First-principles data

At the r2SCAN with HSE06 band edges level, substitutional F on the O site in lutetium zirconium oxide Lu₄Zr₃O₁₂ in P1 (1a (0.07, 0.6, 0.9)) shows an emission FWHM at room temperature for hole capture in charge state 0 of 0.65 eV.
At the r2SCAN level, the (001) surface of intermetallic Mg₅AgIn₄ in P4/mmm (Mg termination above In, Mg and Ag and, on the other side, In termination above Mg, In, Mg, In, Mg and Ag) shows an averaged surface energy E_surf of 0.78 J/m^2 and a mean direction-averaged surface stress (tensile positive) of 0.6 N/m.
According to r2SCAN+rVV10 with HSE06 band edges, Sr on Ag's site in BaYAgSe3 in Cmcm (in the growth that favours it most) has a defect formation energy at the valence band maximum (q = +1) of 2.08 eV and a defect formation energy at the valence band maximum (q = 0) of 4.11 eV.
At the r2SCAN level, the (10-11) surface of Ni3Pb2S2 in R-3m (ending in half a plane of NiPb over S) shows an outward relaxation of surface Ni atoms relative to the slab center of -0.64 Å and an outward relaxation of surface Pb atoms relative to the slab center of -0.28 Å.